Simulation summary

When Ba6Te2Se3S (space group C2/m, monoclinic) is calculated with r²SCAN+rVV10, the vibrational free energy (50 K) is 17 meV/atom, the vibrational free energy (100 K) is 9 meV/atom, the vibrational free energy (200 K) is -21 meV/atom, the vibrational free energy (298 K) is -63 meV/atom, the vibrational free energy (600 K) is -237 meV/atom and the vibrational free energy (1000 K) is -528 meV/atom.
We ran HSE06 + spin-orbit coupling on electron transport in cubic germanium telluride (space group Fm-3m, cubic) and found that its Seebeck coefficient at 300 K (doping 1e+18 per cm³) is -371 μV/K, its Seebeck coefficient at 300 K (doping 1e+19 per cm³) is -219 μV/K, its Seebeck coefficient at 300 K (doping 1e+20 per cm³) is -119 μV/K and its Seebeck coefficient at 300 K (doping 1e+21 per cm³) is -54 μV/K.